Computed values

## Rh (space group Fm-3m), free-standing 0.67 nm thick (110) film, 5 atomic layers, with 9.8 N atoms/nm² adsorbed in an ordered layer on the top face, 300 K, current along [1-10]
RPBE on rescaled r²SCAN geometries results
remark: not checked against measurements; functionals differ widely on its moments
width-normalized ballistic conductance: 11.4 G₀/nm
G_ballistic/A: 1.30 ×10¹⁵ S/m²
ballistic conductance per unit area relative to bulk: 0.576
conductivity normalised by its bulk value at the same constant τ: 0.314
G_bal/G_bal,clean along the same crystal direction: 0.765

## rutile SnO2 (space group P42/mnm), N on O's site, neutral, 1 unpaired electron, 1e20 defects/cm³, 300 K, relaxation-time approximation
r²SCAN + T-matrix and Boltzmann transport results
remark: this method missed its lab check; leaves out scattering by the defect's spin or reorientation
vibrational frequency below which modes carry 50% of the phonon heat flux: 3.0 THz
phonon mean free path at 50% cumulative thermal conductivity: 78 nm

## H solute at the Σ13 (431)/[-111] symmetrical tilt grain boundary of bcc Mo, Γ = 1/1.01 atoms/nm²
r2SCAN results
remark: not checked against measurements
solute segregation energy at the fracture surface, lowest-energy site of both surfaces, relative to an interstitial site in bulk Mo (negative means attraction to the surface): -1.50 eV

## N(Si)2 dangling-bond defect near the interfaces of Si3N4 with the polar faces of Al0.25Ga0.75N, 5.2 Å into the amorphous Si3N4 from interface 1, the metal face, (0001), of Al0.25Ga0.75N against Si3N4, total charge 0, reaction: N• + H2 → N-H + H
r²SCAN+rVV10 results
remark: one path at one site in one model; not checked against measurements
barrier for the forward reaction: 0.63 eV
activation energy for the reverse reaction, E_a,r: 0.73 eV
energy of reaction (final minus initial state): -0.10 eV

## amorphous multicomponent oxide with In, Ga and Zn cations in a mole ratio of 1:1:2, Zn atom (bonded to 4 O; 2.91 Å from the defect) at interstitial H (charge -1; as a hydroxyl; nearest metals Zn at 2.3 Å, Zn at 2.5 Å, Zn at 2.6 Å, In at 2.9 Å and Zn at 2.9 Å)
HSE06 on r²SCAN geometries results
remark: such values missed their lab check; a learned potential made the glass; it may ionize in a larger cell; metals trap two of the electrons, and in HSE06 such forms are almost never as stable as charge +1; includes a lasting rearrangement of the glass
⁶⁷Zn C_Q: 19.3 MHz

## ferroelectric Pca2_1 Hf0.5Zr0.5O2(001) film sandwiched between Mo(110) electrodes under short-circuit conditions, 8 cation planes thick, ordered alloy, bcc Mo strained to fit the film, abrupt single-domain model, polarization counted from cubic fluorite, with Y in place of all the outermost cations and 1/2 O removed for each outermost cation at its top interface, at the top electrode
RPBE on r²SCAN+rVV10 geometries results
remark: the same calculation in r2SCAN+rVV10 missed its lab check; includes any change in the interface's bonding
change in electron Schottky barrier height on polarization reversal (P away from minus toward the electrode): 2.03 eV

## amorphous multicomponent oxide with In, Ga and Zn cations in a mole ratio of 1:3:2, Ga atom (bonded to 4 O; 3.37 Å from the defect) at an O vacancy holding one H (charge -1; as H on metal; the missing O was bonded to 1 Ga and 3 Zn; nearest metals Ga at 1.6 Å, Zn at 1.6 Å, Ga at 2.0 Å, Ga at 3.2 Å and Ga at 3.3 Å)
r2SCAN results
remark: not checked against measurements; a learned potential made the glass; it may ionize in a larger cell; metals trap two of the electrons, and in HSE06 such forms are almost never as stable as charge +1; without the cell's charged background, about 0.2 eV higher per unit of positive charge; with the core hole its sign may differ
Ga 1s binding energy shift in the initial-state approximation, relative to the Ga mean in the pristine film: -0.20 eV
ΔE_B(Ga 1s, initial state) with respect to the same site in the defect-free cell: 0.04 eV

## HfCl4 adsorbed on α-cristobalite SiO2(101) with 4.9 F per nm², coverage 0.61 per nm², intact
RPA@PBEsol//r²SCAN+rVV10 results
remark: not checked against measurements
ΔE_ads (negative means binding): -0.30 eV

## low-density amorphous structure of InGaZnO4 at 5.53 grams per cubic centimetre, O atom (bonded to 1 In, 1 Ga and 1 Zn; 3.03 Å from the defect) at an O vacancy holding two H (charge 0; as two H on metals; the missing O was bonded to 1 In, 1 Ga and 1 Zn; nearest metals Zn at 2.6 Å, In at 2.6 Å, Ga at 2.7 Å, Zn at 2.9 Å and Zn at 3.2 Å)
r2SCAN results
remark: not checked against measurements; a learned potential made the glass; with the core hole its sign may differ
O 1s binding energy shift in the initial-state approximation, relative to the O mean in the pristine film: -0.03 eV
ΔE_B(O 1s, initial state) with respect to the same site in the defect-free cell: 0.05 eV

## reaction Ni(tmeda)* → Ni* + tmeda* on Al/Ni-terminated NiAl(110), tmeda: tetramethylethylenediamine
r²SCAN+rVV10//rev-vdW-DF2 results
remark: the same calculation in rev-vdW-DF2 missed its lab check; DFT didn't follow the whole path
forward activation barrier from the adsorbed reactant: 1.11 eV

## alpha-Ga2O3 (space group #167), Fe_{i} center, q = +2, S = 4/2, n_def = 1×10²⁰ cm⁻³, without phonon–carrier scattering, orientational average
HSE06 (partly with r²SCAN force constants) + T-matrix and Boltzmann transport results
remark: the same calculation in r2SCAN missed its lab check on dopants that give free carriers; the defect's scattering is probably a little low; leaves out scattering by the defect's spin or reorientation
κ_L reduction at 300 K: 22 %
300 K thermal resistivity rise due to defects: 19 m K/kW

## gas-phase reaction SiMe2(NH2)2 → SiMe2(NH2) + NH2
a collision-limit estimate on ωB97M(2)//PBE0-D3(BJ) results
remark: not checked against measurements
log10 of the upper-bound first-order rate constant (s⁻¹) in the high-pressure limit at 200 °C: -32.5
log10 of the upper-bound first-order rate constant (s⁻¹) in the high-pressure limit at 300 °C: -23.6
log10 of the upper-bound first-order rate constant (s⁻¹) in the high-pressure limit at 400 °C: -17.4

## β-Si3N4(0001) with 6.0 × 10¹⁴ cm⁻² OH and 6.0 × 10¹⁴ cm⁻² NH, reaction Hacac → acac* + H* (by O-H scission, opening one of the surface's Si-N bonds; Hacac = acetylacetone (enol)), cell footprint 1.50 nm²
r²SCAN+rVV10 results
remark: the slab has a lower form
d_H-N (new bond, product state): 1.01 Å
d_O-Si (new bond, product state): 1.70 Å

## Si-Ge bond breaking by HF(aq) in SiGe modeled as a SiHF2-GeH3 cluster, explicit solvation by 3 further H2O, 1 mol dm⁻³ etchant, by an associative mechanism
DLPNO-CCSD(T)/CBS//B3LYP-D4 plus ωB97M-V/SMD solvation results
remark: this method missed its lab check; the change with temperature is unreliable; ωB97M-V's barriers for Ge and SiGe are far above those from measured etch rates
decadic logarithm of the Eyring–Polanyi rate per bond in s⁻¹ at 80 °C with etchant at 1 mol dm⁻³: 1.1

## amorphous multicomponent oxide with In, Ga and Zn cations in a mole ratio of 3:1:1, pristine
HSE06 ΔSCF on r²SCAN geometries results
remark: such values missed their lab check; a learned potential made the glass
change in the mean binding-energy difference O 1s less In 3d (relative to crystalline In2O3, highest of 4 quenched samples): 0.02 eV
1σ dispersion over 4 quenched configurations of the change in the site-averaged BE difference, O 1s minus In 3d: 0.06 eV
change in the mean binding-energy difference O 1s less Zn 2p (relative to crystalline ZnO, mean over 4 quenched samples): -0.39 eV
change in the mean binding-energy difference O 1s less Zn 2p (relative to crystalline ZnO, lowest of 4 quenched samples): -0.46 eV
change in the mean binding-energy difference O 1s less Zn 2p (relative to crystalline ZnO, highest of 4 quenched samples): -0.31 eV
1σ dispersion over 4 quenched configurations of the change in the site-averaged BE difference, O 1s minus Zn 2p: 0.06 eV

## bare monoclinic HfO2(001), ordered monolayer of the phosphonic acid C8H19O3P (R-PO(OH)2 → RPO3H* + H*, R = octyl, H* on a surface anion), 2.53 molecules per nm², 2 per cell
optB88-vdW on rev-vdW-DF2 geometries results
remark: this kind of calculation missed its lab check; such changes were mostly too negative; protons moved, so the layer isn't quite the equation's product; includes a rearrangement of the surface
ΔΦ (vacuum level shift, no band bending): -2.09 eV

## isolated Ru adatom on Cu(111) under 1.5% biaxial tensile strain
transition-state theory on PBEsol with r²SCAN+rVV10's prefactor results
remark: not checked against measurements; only a scale, as the barrier is under 3 kT
hop frequency per pathway in the easiest direction at 25 °C: 8.9e+11 s⁻¹
hop frequency per pathway in the easiest direction at 100 °C: 1e+12 s⁻¹
hop frequency per pathway in the easiest direction at 250 °C: 1.2e+12 s⁻¹
hop frequency per pathway in the easiest direction at 400 °C: 1.3e+12 s⁻¹

## amorphous In2O3, O atom (bonded to 4 In; 3.14 Å from the defect) at interstitial H (charge -1; as a hydroxyl; nearest metals In at 2.2 Å, In at 2.4 Å, In at 2.5 Å, In at 3.0 Å and In at 3.4 Å)
r2SCAN results
remark: not checked against measurements; a learned potential made the glass; it may ionize in a larger cell; metals trap two of the electrons, and in HSE06 such forms are almost never as stable as charge +1; without the cell's charged background, about 0.2 eV higher per unit of positive charge; with the core hole its sign may differ
O 1s binding energy shift in the initial-state approximation, relative to the O mean in the pristine film: 0.73 eV
ΔE_B(O 1s, initial state) with respect to the same site in the defect-free cell: 0.15 eV

## the gas-phase dissociative ionization e⁻ + RuCpCl(CO) → RuCpCl + CO⁺ + 2 e⁻
r²SCAN-D4//ωB97X-D3(BJ) results
remark: not checked against measurements
thermochemical threshold E_th(0 K): 15.68 eV

## S–Br pair (neutral atoms, isolated), lowest-energy spin-unrestricted solution found
scalar-relativistic r²SCAN results
net number of unpaired spins at a separation of 0.5 Å: 5
net number of unpaired spins at a separation of 0.6 Å: 3
net number of unpaired spins at a separation of 0.7 Å: 3
net number of unpaired spins at a separation of 0.8 Å: 3
net number of unpaired spins at a separation of 0.9 Å: 1
net number of unpaired spins at a separation of 1 Å: 1

## alpha-Al2O3, Si_{Al}–V_{Al} pair, charge -1, spin 1/2, about C1 symmetry, nucleus: Al with 6 O at 1.91 to 1.93 Å, part of the defect, 3.75 Å from the atom with the most spin
PBEsol on HSE06 geometries results
e²qQ/h of ²⁷Al: 3.58 MHz
N↑ − N↓ in the atom's Voronoi cell: 0.000 electrons

## amorphous oxide of Ga and Zn in the atomic ratio 5:1, Ga atom (neighbours O at 1.82, 1.84, 1.86 and 1.89 Å; nearest metal Ga at 2.84 Å; 2.54 Å from the defect) at interstitial H (charge 0; as H on metal; nearest metals Ga at 2.0 Å, Ga at 2.1 Å, Ga at 2.3 Å, Ga at 2.5 Å and Ga at 3.0 Å)
LAK on r²SCAN geometries results
remark: a learned potential made the glass; this form is never the stable one in HSE06
N_s↑ − N_s↓ in the atom's PAW sphere: -0.002 electrons
spin-up minus spin-down p occupancy of the atom's PAW sphere: -0.004 electrons
local d spin magnetization in the PAW sphere: -0.001 electrons

## amorphous Ga-Zn oxide (Ga:Zn = 1:2), O atom (bonded to 1 Ga and 3 Zn; 3.63 Å from the defect) at an O vacancy holding one H (charge -1; as H on metal; the missing O was bonded to 4 Zn; nearest metals Zn at 1.6 Å, Zn at 1.8 Å, Zn at 1.9 Å, Zn at 2.1 Å and Zn at 2.9 Å)
r2SCAN results
remark: such values missed their lab check; a learned potential made the glass; it may ionize in a larger cell; metals trap two of the electrons, and in HSE06 such forms are almost never as stable as charge +1
¹⁷O quadrupole coupling constant (C_Q): 1.84 MHz
quadrupolar asymmetry: 0.18

## slab of Si0.5Ge0.5(100)-(2×1) with one Cl at each end of every surface dimer, recoil ejection of SiCl from the surface, recoil group: whole SiCl, direction: outward normal, Si-Ge bonds to surface: 3, depth of group's Si below highest atom: 2.03 Å, cell: 1.22 nm², temperature: 0 K
PBEsol on r²SCAN geometries results
remark: not checked against measurements
unrelaxed removal energy of neutral SiCl (all atoms fixed): 5.48 eV